Simulation summary

r²SCAN+U predicts that MnGa₂O₄ in I4̄, No. 82 has an elastic shear modulus of 30.5 GPa, a modulus of elasticity in tension of 82.5 GPa, a Poisson ratio (ν) of 0.35, a density ρ of 4.52 g/cm³, a bulk modulus of elasticity of 92.9 GPa and a universal anisotropy index (5G_V/G_R + K_V/K_R − 6) of 1.9. r²SCAN predicts that YSc₂HfP₄ in P2/m, No. 10 has an elastic shear modulus of 77.2 GPa, a modulus of elasticity in tension of 188 GPa, a Poisson ratio (ν) of 0.21, a density ρ of 5.14 g/cm³, a bulk modulus of elasticity of 110 GPa and a universal anisotropy index (5G_V/G_R + K_V/K_R − 6) of 0.37.